Task: estimate the PBE0-D3(BJ)//ωB97X-D3(BJ) result for the formation of Si(CH3)3 and OH from SiH(CH3)3 and a free O atom via gas-phase abstraction (remark: the same calculation in ωB97M-V missed its lab check on activation energies; a lower saddle may exist).
Answer: activation enthalpy at 298 K (from separated reactants, triplet path) -23.4 kJ/mol

Q: What does r²SCAN with HSE06 band edges + a polaron self-interaction correction give for Al replacing Si in alpha-silicon nitride (on the 6c site with 4 N neighbours at a mean 1.73 Å) (remark: such peaks were too low in GaN; this method missed its lab check on levels)?
A: The emission peak if radiative (electron capture at charge 0) is 4.26 eV.

Q: What does r²SCAN-D4//ωB97X-D3(BJ) give for gaseous Si(SiH3)F2 (name: difluoro(silyl)silicon) (remark: not checked against measurements)?
A: The vertical ionization energy is 8.63 eV, the vertical electron affinity is 1.13 eV, the adiabatic electron affinity is 1.79 eV and the anion vertical detachment energy is 2.27 eV.

Q: What does r²SCAN+rVV10 give for a surface Si atom (bonded to O and 2 Si, and to F of the adsorbate; 1.5 Å below the adsorbate-free surface's top heavy atom) beside reacted XeF2 (split into Xe (with no bond to the surface) and 2 × F (on Si)) on Si(100)(2×1) with 0.5 ML OH and 0.5 ML H paired on each dimer, with OH confined to one side of the row (coverage 0.85 per nm²) (remark: other products may be lower)?
A: The bond length Si-O is 1.64 Å, the shortest bond length Si-Si is 2.34 Å, the longest bond length Si-Si is 2.35 Å and the bond length Si-F (to the adsorbate) is 1.61 Å.

Q: What does transition-state theory on rev-vdW-DF2 with r²SCAN+rVV10's prefactor give for a single Cu adatom on 4H-SiC(0001), with one H on each top Si atom (remark: the same calculation in r2SCAN+rVV10 missed its lab check on barriers; only a scale, as the barrier is under 3 kT)?
A: The rate per path of hopping in the easiest direction (25 °C) is 3.2e+11 s⁻¹, the rate per path of hopping in the easiest direction (100 °C) is 4.3e+11 s⁻¹, the rate per path of hopping in the easiest direction (250 °C) is 6e+11 s⁻¹ and the rate per path of hopping in the easiest direction (400 °C) is 7.2e+11 s⁻¹.

Q: What does HSE06 on r²SCAN geometries give for an O atom (bonded to 4 In; 3.28 Å from the defect) at an O vacancy (charge 0; the missing O was bonded to 3 In; nearest metals In at 1.5 Å, In at 1.9 Å, In at 2.6 Å, In at 3.0 Å and In at 3.5 Å) in amorphous mixed oxide of indium, gallium and zinc in the atomic proportions 10:1:1 (remark: such values missed their lab check; a learned potential made the glass)?
A: The quadrupole coupling C_Q of ¹⁷O is 3.32 MHz.

Q: What does r²SCAN + T-matrix and Boltzmann transport give for Ga replacing Mg in periclase (magnesium oxide) (charge +1, no free-carrier scattering, 1e20 defects/cm³, 300 K, relaxation-time approximation) (remark: this method missed its lab check on dopants that give free carriers; the defect's scattering is probably a little low)?
A: The phonon frequency (below which 50% of the heat is carried) is 6.3 THz and the phonon mean free path (below which 50% of the heat is carried) is 29 nm.

Task: estimate the transition-state theory on rev-vdW-DF2//r²SCAN+rVV10 result for the etch step *IrF4 + *F → IrF5(g) (the Ir is an adatom, and takes F from the terrace) on Ir(111) with 8.8×10¹⁴ cm⁻² F adsorbed on the terrace (1.02 nm² cell) (remark: not checked against measurements; its electronic state is in doubt; the products lie above the transition state).
Answer: log10 of the rate constant of crossing the barrier in s⁻¹ (from the start of the path, 25 °C) 1.7, log10 of the rate constant of crossing the barrier in s⁻¹ (from the start of the path, 250 °C) 6.5 and log10 of the rate constant of crossing the barrier in s⁻¹ (from the start of the path, 600 °C) 9.0

Task: estimate the scalar-relativistic ωB97M-V result for an isolated pair of neutral Si and Ar atoms (lowest electronic state found, relative to the separate atoms) (remark: not checked against measurements).
Answer: interaction energy (0.45 Å apart) 865.8 eV, interaction energy (0.5 Å apart) 642.4 eV, interaction energy (0.6 Å apart) 380.0 eV, interaction energy (0.7 Å apart) 244.0 eV, interaction energy (0.8 Å apart) 166.9 eV and interaction energy (0.9 Å apart) 116.9 eV

Q: What does r²SCAN+SOC give for Rb2Au3 in Immm (r2SCAN structure, axes a < b < c)?
A: The ballistic conductance per area (across the (111) plane) is 0.291 ×10¹⁵ S/m².

Task: estimate the binary-encounter-Bethe (BEB) theory on Hartree-Fock orbitals with an ωB97M-V threshold result for gaseous CHFCl (name: chlorofluoromethyl radical) (remark: not checked against measurements).
Answer: electron-impact ionization rate coefficient (Maxwellian electrons, kT = 2 eV) 1.2e-16 m³/s, electron-impact ionization rate coefficient (Maxwellian electrons, kT = 3 eV) 9.2e-16 m³/s, electron-impact ionization rate coefficient (Maxwellian electrons, kT = 5 eV) 6.2e-15 m³/s and electron-impact ionization rate coefficient (Maxwellian electrons, kT = 10 eV) 3.5e-14 m³/s

Task: estimate the r²SCAN-D4/SMD//B3LYP-D4 result for the reaction of HF with InCl2(H2O)–NH2 (model compound for InN) that cleaves the In–N linkage in aqueous solution (3 further explicit waters, etchant at 1 mol/L, a path on which the metal first binds the new group) (remark: this method missed its lab check; includes the metal's uptake of water; the metal may hold too few waters).
Answer: Gibbs energy of the reactant complex relative to the separated reactants (25 °C) -40.0 kJ/mol, Gibbs energy of the first transition state relative to the separated reactants (In-F forms, 25 °C) -3.5 kJ/mol, Gibbs energy of the intermediate relative to the separated reactants (with the bond whole and a new group other than water on the metal, 25 °C) -43.2 kJ/mol, Gibbs energy of the second transition state relative to the separated reactants (In-N breaks, 25 °C) 16.4 kJ/mol and Gibbs energy of the product complex relative to the separated reactants (25 °C) -18.3 kJ/mol

Task: estimate the RPBE//r²SCAN+rVV10 result for the reaction AlCl2* + F* → AlFCl2(g) at the added Al atom (originally bonded to 5 F) on α-AlF3(01-12) carrying one AlF3 adspecies (1.92 nm² cell) (remark: not checked against measurements; a state may be metastable).
Answer: desorption energy of the etch product 1.39 eV

Task: estimate the HSE result for Se substitutional at the W site of freestanding single-layer 2H-WSe2 (remark: an unsure charge correction; such values missed their lab check).
Answer: transition level above valence band (-1/-2) 2.41 eV, transition level below conduction band (-1/-2) -0.33 eV and transition level relative to the vacuum level (-1/-2) -3.06 eV

Task: estimate the scalar-relativistic Hartree-Fock result for the isolated neutral Mn–Mo diatomic system (lowest electronic state found, relative to the separate atoms) (remark: not checked against measurements).
Answer: interaction energy (1.2 Å apart) 42.53 eV, interaction energy (1.3 Å apart) 28.65 eV, interaction energy (1.4 Å apart) 20.35 eV, interaction energy (1.5 Å apart) 14.90 eV, interaction energy (1.6 Å apart) 11.12 eV and interaction energy (1.8 Å apart) 6.305 eV

Q: What does r²SCAN+rVV10 give for SiH2I2 on the (0001) face of hydroxylated hexagonal La2O3 with 10.0 OH/nm² (coverage 0.83 per nm², reacted: split into SiH2I (on O) and I (on La), 1 I-Si bond opened) (remark: not checked against measurements; one of several forms of this termination; the surface is metastable, as it has a lower form; other products may be lower)?
A: The reactive adsorption energy from the gas (negative if exothermic) is -3.26 eV.

Q: What does B2GP-PLYP-D3(BJ)//ωB97X-D3(BJ) give for the gas-phase dissociation Ta(O)H(OiPr)2 → TaO(OiPr)2 + H (remark: not checked against measurements)?
A: The bond dissociation energy at 0 K is 3.45 eV.

Q: What does rev-vdW-DF2 give for the Ag_Al defect 2.7 Å beneath the Al-terminated (110) surface of γ-TiAl (indices of the four-atom cell)?
A: The height of Ag above the clean surface's top atoms is -2.77 Å, the displacement of Ag from the lattice site is 0.03 Å, the distance from Ag to the nearest Al is 2.75 Å, the distance from Ag to the nearest Ti is 2.87 Å, the Bader charge of Ag is -1.52 e and the largest displacement of a host atom is 0.06 Å.

Q: What does GGA-PBEsol give for Σ3 (111)[1-10] symmetric tilt grain boundary of CsCl-structured RuAl with substitutional Si on Al sites (1.62 solute atoms per nm²) (remark: not checked against measurements; the solute's site lies off the boundary plane)?
A: The segregation energy from the same sort of site in bulk RuAl (negative if bound) (most stable site) is 0.09 eV.

Task: estimate the harmonic transition-state theory on rev-vdW-DF2 result for the reaction Ta(N(CH3)2)(NH3)* → Ta(N(CH3)2)* + NH3* on N-terminated ε-TaN(10-11) (remark: this method missed its lab check on barriers).
Answer: log10 of the forward rate constant in s⁻¹ (200 °C) 4.6, log10 of the forward rate constant in s⁻¹ (300 °C) 6.0, log10 of the forward rate constant in s⁻¹ (400 °C) 7.0 and log10 of the backward rate constant in s⁻¹ (300 °C, per site at unit coverages) 3.0

Task: estimate the LAK on r²SCAN geometries result for an O atom (bonded to 3 In and 1 Zn at 1.99 to 2.27 Å) in amorphous mixed oxide of indium, gallium and zinc in the atomic proportions 3:1:1 (defect-free, quenched sample 4) (remark: such values missed their lab check; a learned potential made the glass).
Answer: quadrupole coupling C_Q of ¹⁷O -3.10 MHz

Task: estimate the HSE result for an O vacancy in amorphous InGaZnO4 (cooled at 270 K/ps) (mean over 5 sites with 1 In + 1 Ga + 2 Zn around the O site) (remark: a learned potential made the glass; not checked against measurements; the RPA puts such levels lower in energy; some of its traps are shallow in r2SCAN, and may ionise in a larger cell).
Answer: transition level below conduction band (+2/0, after any downhill hop at each charge) -0.19 eV

Task: estimate the ωB97M-V//PBE0-D3(BJ) result for the gas-phase reaction SnCl3(NHiPr) → SnCl3(NH2) + propene (remark: not checked against measurements).
Answer: activation enthalpy at 298 K (one step) 302.6 kJ/mol, Gibbs energy of activation at 298 K and 1 bar (one step) 300 kJ/mol, Gibbs energy of activation at 500 K and 1 bar (one step) 299 kJ/mol and Gibbs energy of activation at 700 K and 1 bar (one step) 299 kJ/mol

Task: estimate the r²SCAN result for the Al vacancy on Al-terminated C15 Al2Sc(111) (ideal cut, lowest-energy termination) (remark: this method missed its lab check on pure metals' adatoms).
Answer: migration barrier 0.64 eV and activation energy of diffusion, formation plus migration (stoichiometric crystal at 300 °C) 1.63 eV